First-principles data

* trigonal LaGaSn (#156): DFT (r2SCAN) magnitude of the Ga quadrupole coupling constant 0.245 MHz, Ga NQR frequency ν_NQR (highest line) 0.122 MHz, electric field gradient (EFG) Vzz at tin nuclei -6.38 ×10²¹ V/m², ηQ(Sn) 0.00
* ScAs3S6 (P21/m): r2SCAN+rVV10 3d-projected electron count per Sc site in the occupied bands 1.7, 4s-projected electron count per As site in the occupied bands 1.9, occupied As 4s band centre relative to the VBM -10.61 eV, 4p-projected electron count per As site in the occupied bands 2.6, 3p-projected electron count per S site in the occupied bands 4.5, occupied S 3p band centre relative to the VBM -3.23 eV